First-principles data

- Pt7Ni5 in Pmm2: hybrid DFT (HSE06) (remark: doubtful: it includes the strain energy of another functional's geometry) formation energy -0.31 eV per atom
- cubic Au3SbO4 in P-43n, cubic: r²SCAN+rVV10 density of states within about 0.4 eV of the Fermi level 0.493 states/eV per atom
- Cd2HfTiO6 in R3, +3% uniaxial strain along [0001], other dimensions held: hybrid DFT (HSE06) mean distance to the nearest neighbour 2.025 Å, shortest distance from Hf to its first shell of neighbours 2.026 Å, longest distance from Hf to its first shell of neighbours 2.143 Å
- trigonal Ti2ScBa3O9 in P-3m1, trigonal, using the Ba3ScMn2O9 cell parameters: DFT (r2SCAN) density of states within about 0.4 eV of the Fermi level 0.553 states/eV per atom
- orthorhombic CrMo2WC4 in Pmm2, orthorhombic, ordered Pmm2 structure with 67% unlike-atom pairs: DFT (PBEsol) density of states within about 0.4 eV of the Fermi level 0.254 states/eV per atom, energy relative to the Pmm2 order with 44% unlike pairs 6.163 meV/atom
- NbAu4 in I4/m: DFT (r2SCAN) density of states within about 0.2 eV of the Fermi level 0.837 states/eV per atom, shear modulus (Hill average) 24.18 GPa, Young's modulus (Hill average) 69.31 GPa, elastic constant C11 205.5 GPa, elastic constant C12 164.5 GPa, elastic constant C13 155.5 GPa
- scheelite-type potassium tetraoxotechnetate(VII): DFT (PBEsol) lowest optical phonon at the zone centre (negative if imaginary) 63.13 cm⁻¹, mean electronic relative permittivity 2.820, long-wavelength refractive index (mean over directions) 1.679, birefringence (extraordinary less ordinary index) 0.047
- cubic Ba3SiO in Pm-3m, cubic: MACE-MPA-0 (machine-learned potential) bulk modulus 44 GPa
- rhombohedral ZnAu2PdY4 in R-3m, rhombohedral, under uniaxial strain of +2% in the [11-20] direction: DFT (PBEsol) volume 22.0 Å³ per atom
- tetragonal Fe3Ta2Zr in P4/mmm, tetragonal, (001)-plane biaxial strain: +1.2%: EAM (force field) volume 14.5 Å³ per atom
- trigonal Mn2Hg2SeTe3 in P3m1, trigonal, using the Hg2Zn2SeTe3 cell parameters: DFT (r2SCAN) net magnetic moment 1.25 μB per atom
- Pt5Ag in Cmmm: DFT (PBEsol) density of states within about 0.2 eV of the Fermi level 1.139 states/eV per atom
- trigonal In2Sn2Te5 in P3m1, trigonal, ordered P3m1 structure with 36% unlike-atom pairs: MACE-MPA-0 (machine-learned potential) (remark: doubtful: it includes the strain energy of another functional's geometry) formation energy -0.29 eV per atom
- tetragonal NiAu6Ta in P4/mmm, tetragonal: DFT (r2SCAN) formation energy 0.17 eV per atom
- monoclinic BiInTlLaSe4 in P2/m, monoclinic: hybrid DFT (HSE06) computed band gap 0.62 eV
- hexagonal Al2Ag3Sr in P6/mmm, hexagonal, [0001] axis strained by +3%, remaining dimensions unchanged: r²SCAN+rVV10 (remark: doubtful) energy relative to the unstrained cell 7.322 meV/atom